First-principles data

A Br atom (bonded to Ge of the surface) of reacted Br2 (split into Br (on Ge) and Br (on Si)) on Si₀.₅Ge₀.₅(100)-(2×1):H with one H per dimer atom (coverage 0.82 per nm²) was studied in PBEsol ΔSCF on r2SCAN+rVV10 geometries (remark: not checked against measurements; one random arrangement of the alloy; other products may be lower), where its Br 3d5/2 XPS chemical shift referenced to the Br-bonded Br atom of gas-phase Br₂ equals -3.94 eV.
Within r2SCAN+rVV10, polar o-HfO₂ with 6.25% of the cations replaced by Ti ((111) film at +2% biaxial strain, one quasi-random Hf30Ti2O64 cell, uniform polarization reversal with the polar and spacer layers swapping roles) (remark: not checked against measurements) is found to have a polarization reversal barrier of 44.3 meV per formula unit, a relative energy of the reversed state (initial state = 0, dopants not redistributed) of 0.0 meV per formula unit, a switched charge density along c divided by two (Ps) of 45.7 μC cm⁻² and an out-of-plane Ps of 26.1 μC cm⁻².
Within HSE06, Mo3B2 (space group P4/mbm) (remark: not checked against measurements) is found to have a G/A (ballistic) across (001) of 0.809 ×10¹⁵ S/m², a G/A (ballistic) across (100) of 0.895 ×10¹⁵ S/m², a G/A (ballistic) across (110) of 0.862 ×10¹⁵ S/m², a G/A (ballistic) across (101) of 0.803 ×10¹⁵ S/m², a G/A (ballistic) across (111) of 0.810 ×10¹⁵ S/m² and a ⟨G/A⟩ in the ballistic limit, averaged over all plane normals of 0.849 ×10¹⁵ S/m².
Ag in place of one Ir atom 0.8 Å below the Si-terminated IrSi(011) surface (axes b < a < c) was studied in r2SCAN+rVV10 on rescaled rev-vdW-DF2 geometries (remark: the same calculation in rev-vdW-DF2 missed its lab check on pure metals), where its energy to replace one iridium atom with silver using the elemental solids as reservoirs equals 0.96 eV and its energy of the impurity at this site relative to the same kind of site 3.5 Å deep (negative means more stable here) equals -0.54 eV.
Within rev-vdW-DF2, cyclo[C(CHCH₃)CHCHCHCH] adsorbate on the Al-terminated (100) surface of RuAl is found to have a ΔZPE of adsorption of -0.01 eV, a q_ads (Bader) of -1.57 e, a ΔΦ upon adsorption (1 adsorbate per 1.07 nm²) of 0.09 eV and a highest adsorbate normal-mode frequency (harmonic approximation) of 3123 1/cm.
a single F-for-O substitution in an amorphous oxide with cation composition In:Ga:Zn = 1:1:2 (charge -1, as a fluoride ion, with two electrons trapped near it, with F bonded to Ga at 1.84 Å, Zn at 2.24 Å) was studied in r2SCAN (remark: a learned potential made the glass; the ion has left its site, so it's more like an interstitial near a neutral vacancy), where its highest harmonic frequency from a partial Hessian of the defect atoms only equals 498 1/cm and its Bader charge on that F atom equals -0.80 e.
orthorhombic Ni₃Sn (space group Pmmn, No. 59) (r2SCAN structure, axes a < c < b) was studied in PBEsol, where its vF (Fermi-surface average) equals 4.14 ×10⁵ m/s.
The band of the antisymmetric C-H stretch of CH3 bonded to N (the higher in wavenumber of 2 such; 2 modes per cell) at the reacting site after the step N-H* + Hf(NEtMe)4 → N-Hf(NEtMe)3* + HNEtMe on saturated AlN(101̄0) with one Al–NH₂ bond per topmost Al and one N–H bond per topmost N (0.9 nm² cell) was studied in r2SCAN+rVV10 (remark: noisy force constants; the product may have lower forms), where its Cartesian harmonic force constant k coupling the two atoms along their bond equals 29.2 eV/Å².
Within r2SCAN on HSE06 geometries, a Sn atom occupying a Hf lattice site in monoclinic HfO₂ (space group P2₁/c, No. 14) (charge -1, spin 1/2, about C1 symmetry, nucleus: O with 3 Hf at 2.11 to 2.20 Å and 1 Sn at 2.37 Å, 2.37 Å from the atom with the most spin) (remark: this charge is never the stable one) is found to have an e²qQ/h for ¹⁷O of -0.85 MHz and a Voronoi atomic spin population ρ of 0.060 electrons.
the unimolecular gas-phase decomposition of Ru(CO)₅ to Ru(CO)₄ + CO was studied in PBE0-D3(BJ)//ωB97X-D3(BJ) (remark: not checked against measurements), where its bond dissociation energy at 0 K equals 1.44 eV.
The band of the bend of CH bonded to two C and Hf (mixed with the C-C stretch of CH bonded to two C and Hf; the 3rd highest in wavenumber of 5 such; 2 modes per cell) at the reacting site before the step O-H* + O-Hf(C5H5)(NMe2)2* → (O)2Hf(C5H5)(NMe2)* + HNMe2 (earlier: HfCp(NMe2)3 binds at O-H and loses NMe2 as HNMe2) on a-SiO₂ terminated by OH at an areal density of 4.1 nm⁻² (1.5 nm² cell) was studied in rev-vdW-DF2 (remark: not checked against measurements; one small patch, and a learned potential made the glass), where its absolute IR intensity A per cell (E-field perpendicular to the surface) equals 6.8 km/mol.
A pair made of a substitutional N dopant and Ni in an interstitial position in diamond cubic Si (space group Fd3̄m, No. 227) (charge +1, atom: N with 3 Si at 1.88 to 1.93 Å and 1 Ni at 1.93 Å, part of the defect) was studied in r2SCAN ΔSCF (remark: such values missed their lab check; one k-point can split like atoms by about 0.3 eV), where its initial-state N 1s binding-energy shift with respect to the N_Si defect with charge -1 equals 1.73 eV.
Within r2SCAN on rescaled PBEsol geometries, a freestanding 0.43-nm-thick (101̄0)-oriented thin film of hexagonal Co (space group P6₃/mmc, No. 194) (4 atomic layers, both faces Co-terminated and cut 0.71 Å above the next layer) is found to have a density of states at the Fermi level of 0.864 states/(eV atom).
Within LDA, Al₀.₈₃Sc₀.₁₇N (wurtzite), Y content 4.17% of cation sites (stress-free, one quasi-random Al38Sc8Y2N48 cell) (remark: not checked against measurements) is found to have a cell length a of 3.190 Å and a unit-cell parameter c of 4.984 Å.
Within HSE06+rVV10 on r2SCAN+rVV10 geometries, one Re atom on suspended graphene with a tetravacancy of one C and its three nearest neighbours, mono-H-terminated at all 6 rim atoms (remark: the same calculation in r2SCAN+rVV10 missed its lab check; a second code binds it more weakly) is found to have a saddle-point energy for passing through, measured from the free-atom limit of -1.01 eV.
The reaction MoCl5 → MoCl4* + Cl* at a full inhibitor layer of diethyl sulfide (bound by Et2S → C2H5S* + C2H5*; 2.7 per nm²) on clean W(110) (1.48 nm² cell, gas at 10 Pa) was studied in transition-state theory on r2SCAN+rVV10 (remark: not checked against measurements; from a constrained structure, not a true saddle; the inhibitors move aside, over an unknown barrier; the product can fall back, so it assumes a further step that takes 1 s; with estimated vibrations), where its log10 of the net turnover frequency in s⁻¹ at 250 °C, neglecting competing reactions equals -5.6, its log10 of the net turnover frequency in s⁻¹ at 400 °C, neglecting competing reactions equals -4.1 and its log10 of the net turnover frequency in s⁻¹ at 550 °C, neglecting competing reactions equals -3.2.
Within r2SCAN, Ga-substituted 4H-SiC (P63mc, 2.08% of Si atoms replaced, dopant density 1.0×10²¹ cm⁻³) (periodic array of neutral dopants, site beside 4 C (hexagonal), at the undoped r2SCAN lattice, site symmetry 3m, no spin-orbit coupling) (remark: the same calculation in HSE06 missed its lab check; another form is close in energy, and other methods may prefer it) is found to have an optical m* (undoped host, RBA, same hole density p) of 1.08 m_e and a bare plasma frequency ωp of the pristine host under rigid-band p-type doping to the same carrier density of 1.13 eV.
Within HSE06, V_O near the Si₄O₅N₂/Si(001) interface (0.6 Å into the amorphous Si4O5N2 from interface 1, at a site bonded to 2 Si) (remark: one site in one model) is found to have a spin-only total magnetic moment of the supercell, charge state +1 of 1 Bohr magnetons, a shortest Si-Si distance across the vacancy in charge state +1 of 3.97 Å and a max. Hirshfeld spin per atom (Si, q = +1) of 0.55 Bohr magnetons.
a parallel bilayer of MoS2 in AbA BcB stacking (sites lettered from the bottom, anions in capitals) was studied in rev-vdW-DF2 with spin-orbit coupling (remark: not checked against measurements), where its energy separation of the two uppermost valence bands at the K point equals 68 meV and its site-averaged interlayer electrostatic potential difference φ_upper − φ_lower equals -60.8 mV.
CpH adsorbed on N/Ti-terminated TiN(100) was studied in RPBE//rev-vdW-DF2 (remark: the same calculation in rev-vdW-DF2 missed its lab check), where its adsorbate binding energy (negative = attractive) equals 0.31 eV and its formation energy with CH₄(g) and H₂(g) as reference states equals 6.81 eV.
gaseous Ru(OAc)2⁻ (doublet, anion of: bis(acetato)ruthenium) was studied in B2GP-PLYP-D3(BJ)//ωB97X-D3(BJ), where its ΔE_elec (quartet − doublet) equals 0.09 eV.
the loss of one Cl atom from adsorbed Si₂Cl₆ to the Co/Si-terminated CoSi(100) surface, leaving SiCl₂SiCl₃* and Cl* was studied in harmonic transition-state theory on optB88-vdW//rev-vdW-DF2 (remark: the same calculation in rev-vdW-DF2 missed its lab check on barriers), where its lg(k_fwd/s⁻¹) at 200 °C equals 11.8, its lg(k_fwd/s⁻¹) at 300 °C equals 12.0, its lg(k_fwd/s⁻¹) at 400 °C equals 12.1 and its log10 of the reaction probability per incident gas molecule at 300 °C equals 0.0.
Within PBEsol with a finer k-mesh on r2SCAN+rVV10 geometries, a short-circuited SrVO₃(001)/HfO₂(001)/SrVO₃(001) capacitor with a polar Pca2_1 film and SrO-terminated electrodes (8 cation planes thick, cubic perovskite SrVO3 strained to fit the film, abrupt single-domain model, polarization counted from cubic fluorite) (remark: the same calculation in r2SCAN+rVV10 missed its lab check; the electrode is strained by up to 7.2%; sensitive to spin; includes any change in the interface's bonding) is found to have a ΔφBn on switching P from pointing toward the electrode to pointing away from it of -0.50 eV.
fluorine incorporated in place of oxygen in the amorphous InGaZnO₄ network (at an O site originally bonded to Ga at 1.89 Å, Zn at 1.95 Å, In at 2.12 Å) was studied in HISS (remark: a learned potential made the glass; not checked against measurements; one site in one model), where its ΔE_rxn of O vacancy filling (½F₂ reference, charge 0 → +1, EF = EC, negative when favored) equals -5.09 eV and its ΔE_rxn of O vacancy filling (½F₂ reference, charge +2 → +1, EF = EC, negative when favored) equals -5.71 eV.